Calculations on Al3Fe2Ru (P4/mmm) with GGA-PBEsol yield a lowest zone-centre optic mode frequency (negative when imaginary) of 148.1 1/cm.

Calculations on a sheet of Bi2Sb2STe5 with GGA-PBEsol yield a VBM depth below vacuum of 5.07 eV.

With r²SCAN, we obtain for V11Cr (Cmmm) a D(E) averaged from about 0.4 eV below to about 0.4 eV above EF of 1.493 states/eV per atom.

Calculations on the (100) surface of Al4InAs3Sb2 (C2) (9.4 Å film) with MVS yield an electron affinity of 4.37 eV.

With vdW-DF-C09, we obtain for W3ReS4Se4 (Pmm2) (remark: doubtful: the smearing may have much effect on the result) a max. atomic spin moment ms of 0.000 Bohr magnetons.

Calculations on the (10-11) surface of GaAg2Ca4 (R-3m) (8.8 Å film) with HSE (remark: doubtful: it includes the strain energy of another functional's geometry) yield a specific surface energy of 0.63 J m-2.

With TASK, we obtain for the (001) surface of tolovkite (IrSbS) (P213) (6.0 Å film) a calculated lowest direct band-gap energy E_dir of 0.766 eV.

Calculations on Sb3AsSe8 (Cm) with r²SCAN+D3(BJ) yield a crystal density of 5.546 g/cm^3, an average nearest-neighbor distance of 2.487 angstrom, a unit-cell parameter a of 16.14 angstrom, a b of 4.001 angstrom, a cell length c of 12.10 angstrom and a conventional unit cell angle β of 124.8 degrees.